{"compound": "(101)-oriented alpha-cristobalite SiO2 with 4.9 Q3 Si-OH surface sites per nm²", "system": "band of the Si-O stretch of OH bonded to Hf and Si (one mode per cell) at the reacting site before the step O-HfCl3* + H2O → O-HfCl2(OH)* + HCl (earlier: HfCl4 binds at O-H and loses Cl as HCl), lateral cell size 1.6 nm²", "method": "PBEsol", "remark": "not checked against measurements; less sure, as it couples to atoms that were held; rough, from few k-points", "infrared intensity (per cell, summed over both in-plane directions) [km/mol]": 490}
{"compound": "(0001) face of beta-Si3N4 carrying 6.0 NH2 sites and 6.0 NH sites per nm²", "system": "band of the C-H stretch of CH bonded to two C and Ru (the lower in wavenumber of 2 such; 2 modes per cell) at the reacting site after the step Ru(chd)(CO)3 → Ru(chd)(CO)2* + CO (chd = 1,3-cyclohexadiene), lateral cell size 1.5 nm²", "method": "PBEsol", "remark": "not checked against measurements; the product may have lower forms", "infrared intensity (per cell, field normal to the surface) [km/mol]": 0.3}
{"compound": "hydroxylated m-HfO2(-111) (2.3 terminal OH and 2.3 μ-OH per nm²)", "system": "band of the antisymmetric deformation of CH3 bonded to C (4 modes per cell) at the reacting site after the step O-H* + GaEt3 → O-GaEt2* + C2H6, lateral cell size 1.3 nm²", "method": "PBEsol", "remark": "not checked against measurements; the product may have lower forms", "infrared intensity (per cell, field normal to the surface) [km/mol]": 9.8}
{"compound": "Si(100)-(2×1), with one NH2 and one H on each dimer, and every NH2 on the same side of the row", "system": "band of the rock of CH3 bonded to C (mixed with the rock of CH2 bonded to C and N; the lower in wavenumber of 2 such; 2 modes per cell) at the reacting site after the step N-H* + Hf(NEtMe)4 → N-Hf(NEtMe)3* + HNEtMe, 1.2 nm² cell", "method": "PBEsol", "remark": "not checked against measurements; the product may have lower forms; rough, from few k-points", "infrared intensity (per cell, summed over both in-plane directions) [km/mol]": 5.6}